Simulation summary

* alpha-quartz GeO<sub>2</sub> (space group P3<sub>1</sub>21), nitrogen–nitrogen complex (N<sub>O</sub>–N<sub>O</sub>), charge +1, spin 1/2, about C1 symmetry, nucleus: Ge with 3 O at 1.71 to 1.74 Å and 1 N at 1.92 Å, 2.72 Å from the atom with the most spin: DD-PBE0 on HSE06 geometries ⁷³Ge quadrupolar coupling constant -38.3 MHz, spin-up minus spin-down electron count in the atom's Voronoi cell 0.001 electrons
* beta-Si<sub>3</sub>N<sub>4</sub>, silicon–germanium complex (Si<sub>N</sub>–Ge<sub>Si</sub>), charge +2, spin 1/2, on the N site with 3 Si at a mean 1.74 Å, about Cs symmetry, nucleus: Ge with 5 N at 2.50 to 2.87 Å and 3 Si at 2.50 to 2.83 Å, part of the defect and with the most spin: r²SCAN on HSE06 geometries ⁷³Ge quadrupolar coupling constant -96.2 MHz, spin-up minus spin-down electron count in the atom's Voronoi cell 0.283 electrons
* 4H-SiC (space group P6<sub>3</sub>mc), germanium–boron complex (Ge<sub>Si</sub>–B<sub>Si</sub>), 4H polytype, charge 0, spin 1/2, on the hexagonal site of Si and the hexagonal site of Si, about C1 symmetry, nucleus: Ge with 4 C at 1.96 to 1.98 Å, part of the defect, 3.66 Å from the atom with the most spin: DD-PBE0 on HSE06 geometries ⁷³Ge quadrupolar coupling constant -4.74 MHz, spin-up minus spin-down electron count in the atom's Voronoi cell 0.000 electrons
* wurtzite GaN (space group P63mc), Ge on Ga's site next to interstitial F, charge +1, spin 1/2, about C1 symmetry, nucleus: Ge with 4 N at 1.89 to 1.91 Å, part of the defect, 4.11 Å from the atom with the most spin: PBEsol on HSE06 geometries (remark: this charge is never the stable one) ⁷³Ge quadrupolar coupling constant -11.3 MHz, spin-up minus spin-down electron count in the atom's Voronoi cell 0.000 electrons